Computed values

fragmentation of surface-bound Nb(cyclo[CCHCHCHCH])(CO)<sub>4</sub> into Nb(CO)<sub>4</sub> and cyclo[CCHCHCHCH] adsorbates on silicon-terminated NbSi<sub>2</sub>(10-12) / RPBE//rev-vdW-DF2 (remark: this method puts whole depositions too far uphill; the surface itself rearranges) / reaction energy for separately adsorbed reactants and products: -1.13 eV
amorphous indium gallium oxide with an atomic In:Ga ratio of 1:5, O atom (bonded to 3 Ga; 3.18 Å from the defect) at an O vacancy (charge 0; the missing O was bonded to 3 Ga; nearest metals Ga at 1.5 Å, Ga at 1.6 Å, Ga at 2.2 Å, Ga at 3.5 Å and Ga at 3.9 Å) / r2SCAN (remark: not checked against measurements; a learned potential made the glass; with the core hole its sign may differ) / O 1s XPS binding energy shift (initial-state approximation) referenced to the mean of all O sites in the defect-free film: -0.46 eV / initial-state contribution to the O 1s binding energy shift, referenced to the same atom with no defect present: -0.10 eV
amorphous SiBCN with 8% H and one added Mo atom, in charge state +2, E<sub>F</sub> = (E<sub>VBM</sub> + E<sub>CBM</sub>)/2, averaged over the most favourable site per cell / HSE06 on r2SCAN geometries (remark: not checked against measurements; the glass is a bond-switching model; charge or spin leaves the guest in some cells; the guest binds to a flaw of the glass in some cells; the glass settled further in some cells) / solution energy (atomic Mo reference): -3.36 eV
GaN, point defect In<sub>Ga</sub>, lowest-energy structure taken separately for each charge / HSE06 (remark: not checked against measurements) / minimum principal component of the elastic dipole tensor for q = 0 (positive = expansive): 8.7 eV / second-largest principal component of the elastic dipole tensor for charge state 0 (positive if the defect expands the lattice): 9.2 eV / elastic dipole tensor, max. principal value (q = 0, > 0 for expansion): 9.2 eV
the aqueous equilibrium [Mn(HO2)(H2O)5]⁺ ⇌ [Mn(HO2)(OH)(H2O)4] + H⁺, ligand, in any protonation state: peroxide / PBE0-D3(BJ)/SMD//B3LYP-D4 with no outer waters and a literature proton hydration energy (remark: the same calculation in ωB97M-V/SMD missed its lab check; the method's mean absolute error on like measurements is 4.1 log units) / acid dissociation exponent at 25 °C: 14.7
tin in place of an titanium atom in amorphous Ti<sub>42</sub>Si<sub>8</sub>N<sub>50</sub>, mean across local environments, one per site / r2SCAN (remark: not checked against measurements; a learned potential made the glass; some hops differ from the host atom's; sites were chosen for an easy hop of the host's atom) / binding energy of the solute–V_Ti pair at neighbouring sites (positive = bound): 0.55 eV
vacancy-compensated Ca-doped Pca2₁ HfO<sub>2</sub>, Ca on 3.12% of cation sites and vacancies on 1.56% of O sites, (001)-oriented film at +1% epitaxial strain, biaxial, one Hf<sub>31</sub>CaO<sub>63</sub> special quasirandom structure, uniform switching in which polar layers become spacers and vice versa / r2SCAN+rVV10 / cell volume per cation at the saddle point: 34.13 Å^3 / calculated energy band gap (at the transition state): 4.03 eV
silyl-transfer reaction SiH<sub>2</sub>I<sub>2</sub> + SiH<sub>4</sub> → SiH<sub>3</sub>SiH<sub>2</sub>I + HI in the gas phase / PW6B95-D3(BJ)//ωB97X-D3(BJ) (remark: not checked against measurements) / enthalpy of reaction at 298 K: 73.6 kJ mol⁻¹
V_O defect in the vicinity of the polar-face 4H-SiC/nitrided SiO<sub>2</sub> interface, in a-SiO<sub>2</sub> at a distance of 2.0 Å from interface 1, where the 4H-SiC (0001) Si face meets nitrided SiO<sub>2</sub>, position coordinated to 2 Si / HSE06 (remark: one site in one model; shallow levels aren't counted; probably a metastable form) / trap charge state in equilibrium with E<sub>F</sub> at E<sub>v</sub> of 4H-SiC: 2 e
a free-standing (111) film of 3 cation layers cut from polar orthorhombic (Pca21) ZrO2, polar axis c, in-plane lattice relaxed, with areas as cut, bare, faces named by its polarization as cut / HSE06 on r2SCAN+rVV10 geometries (remark: not checked against measurements; the film left that phase as it relaxed, and what it became depends on the search) / slab energy in excess of the bulk crystal divided by the total area of both surfaces: 0.939 J/m^2 / energy with respect to the bulk monoclinic (P21/c) phase: 509.8 meV per cation / vacuum-level shift on going from the negatively to the positively polarised face: 0.00 eV
bare NiO(100), recoil ejection of O from the surface, kick along the outward normal to the O atom, which has 5 O-Ni bonds to the surface and is outermost, 1.38 nm² cell at 0 K / PBEsol on r2SCAN geometries (remark: not checked against measurements) / single-point removal energy of neutral O with no geometry optimization: 6.24 eV
oxygen-deficient tetragonal HfO<sub>2</sub> (P42/nmc), 1.56% of O sites vacant with no charge compensation, σ = 0, Hf<sub>32</sub>O<sub>63</sub> supercell / PBEsol (remark: not checked against measurements) / shortest pseudocubic lattice parameter: 5.042 angstrom / middle pseudocubic lattice parameter: 5.042 angstrom / max(a<sub>pc</sub>, b<sub>pc</sub>, c<sub>pc</sub>): 5.163 angstrom